DFT results

* zincblende cadmium(II) telluride [F-43m, #216], vacant Cd site neighboring a H interstitial, charge state -1: r²SCAN net Bader charge of one tellurium atom located 2.4 Å from the centre of the defect -0.13 e, avg. Bader charge (3 Te sites, 2.9 Å from defect center) -0.54 e, avg. Bader charge (3 Cd sites, 4.2 Å from defect center) 0.59 e, avg. Bader charge (5 Cd sites, 4.6 Å from defect center) 0.58 e, avg. Bader charge (3 Cd sites, 5.1 Å from defect center) 0.59 e